Simulation summary

Ga₄Au₃Ba₂Ge (C222) / r2SCAN meta-GGA / D(E) averaged from about 0.4 eV below to about 0.4 eV above EF: 0.466 states/eV per atom
Al₂Mo₃Ti₃ (R32), W at the Mo position, 1 in every 12 substituted / HSE06 hybrid DFT / D(E) averaged from about 0.4 eV below to about 0.4 eV above EF: 0.653 states/eV per atom